formula  case  method  remark  ΔEb (positive if bound) with respect to H_i 6.8 Å deep in the 4H-SiC, EF = E_VBM(4H-SiC) [eV]
Si vacancy with added H near the interface of nitrided SiO2 on 4H-SiC(11-20)  2.2 Å into the 4H-SiC from interface 1  HSE06  one site in one model; the defect moves or rebonds away from this site; the passivant doesn't stay bonded at the defect; its rebonding leaves an atom further out short of a bond; its depth differs with its charge; not checked against measurements  1.51